Computed values

1. Fm-3m TaC(100) on R-3m GeSb2Te4(0001): r²SCAN+rVV10 (remark: this method failed a lab check: work of separation) work of separation 0.647 J/m²
2. Fm-3m Cu(100) on Fm-3m TbN(100): r²SCAN+rVV10 (remark: this method failed a lab check: work of separation) work of separation 1.95 J/m²
3. lanthanum oxyselenide (La₂O₂Se) in P3̄m1: r²SCAN+rVV10 work of adhesion to Ag(001) by r2SCAN+rVV10 0.81 J/m², energy of the interface with Ag(001) by r2SCAN+rVV10 1.19 J/m², wetting ratio with Ag(001) by r2SCAN+rVV10 0.32
4. Cu(111) deposited on InGaO₃(0001): r²SCAN+rVV10 (remark: this method failed a lab check: work of separation) work of separation 1.11 J/m²
5. BeTe(100) deposited on SrO₂(001): r²SCAN+rVV10 work of separation 1.52 J/m², shortest distance across 1.47 Å, interface dipole 2.39 eV
6. TaB₂(101̄1) deposited on As₂Se₃(010): r²SCAN+rVV10 shortest distance across 2.01 Å, interface dipole -0.0440 eV
7. Fm-3m Pt(111) on Pnma SrV2O6(100): r²SCAN+rVV10 shortest distance across 1.99 Å, interface dipole -0.429 eV
8. film of BiSc on a-SiO₂: r²SCAN (remark: a learned potential made the glass) effective work function 3.56 eV, work function of the parted electrode 3.51 eV, unrelaxed work of separation 0.781 J/m²
9. interface between Cd and InGaP₂(110): r²SCAN interface energy 0.545 J/m²
10. InP(110) deposited on BaSnO₃(110): r²SCAN+rVV10 work of separation 1.31 J/m², shortest distance across 2.18 Å, interface dipole 0.896 eV
11. ZnSiO₃(100) deposited on WS₂(0001): r²SCAN+rVV10 work of separation 0.508 J/m², shortest distance across 2.43 Å, interface dipole 1.28 eV
12. AgAlO₂(101̄0)/SiGe(110) junction: r²SCAN+rVV10 with HSE06 band edges valence offset (film less substrate) -1.47 eV, conduction offset (film less substrate) 0.399 eV
13. In₂Nb₂O₇ in P1: r²SCAN density 5.21 g/cm³, cohesive energy 5.64 eV/atom
14. Bi₄Se₃(0001) deposited on XeF₃(101̄): r²SCAN+rVV10 shortest distance across 2.15 Å, interface dipole -0.825 eV
15. δ-NbN(100) deposited on AgSbF₆(100): r²SCAN+rVV10 shortest distance across 1.95 Å, interface dipole -2.14 eV
16. Cr(110)/HfO₂(100) (polar orthorhombic hafnia structure): r²SCAN+rVV10 spacing 1.54 Å
17. GaSb(110)/NaTmS₂(0001) junction: r²SCAN+rVV10 with HSE06 band edges (remark: 4f levels left out) valence offset (film less substrate) -0.199 eV, conduction offset (film less substrate) -2.75 eV
18. InB3O6 in C2: r²SCAN work of adhesion to Ag(001) by r2SCAN 0.66 J/m², energy of the interface with Ag(001) by r2SCAN 1.17 J/m², wetting ratio with Ag(001) by r2SCAN 0.33
19. I-42d CuInS2(110) on F-43m BeTe(110): r²SCAN+rVV10 work of separation 1.30 J/m², shortest distance across 2.07 Å, interface dipole -0.0138 eV
20. BaNb₄O₆(001) deposited on ZnSe(100), lattice match 2: r²SCAN+rVV10 (remark: this method failed a lab check: work of separation) work of separation 1.06 J/m²
21. RbY(SeO₃)₂ in Pnma: HSE theoretical band gap 5.62 eV
22. hexagonal MoS₂(0001)/CeO₂(111) junction: r²SCAN+rVV10 with HSE06 band edges valence offset (film less substrate) 1.33 eV, conduction offset (film less substrate) -0.698 eV
23. Pm-3m SrZrO3(100) on P-4m2 HgCdTe2(001) [zincblende (100)]: r²SCAN+rVV10 with HSE06 band edges valence offset (film less substrate) -1.57 eV, conduction offset (film less substrate) 2.84 eV
24. Y₂GeO₅(101̄) deposited on ZrGeO₄(112): r²SCAN+rVV10 work of separation 1.84 J/m², shortest distance across 1.78 Å, interface dipole -0.496 eV